DFT results

At the r2SCAN+rVV10 level, AgCu2TaSe4 (space group P-42m) shows a rigidity modulus of 18.3 GPa, a Young's modulus of 46.6 GPa, a Poisson's ratio of 0.27, a mass per unit volume of 6.28 g cm⁻³, an incompressibility K of 34.2 GPa and an A^U of 0.94. At the r2SCAN meta-GGA level, Sn₂Mn₂Ba (space group I4/mmm) shows a computed band gap in the presence of spin-orbit coupling of 0.00 eV.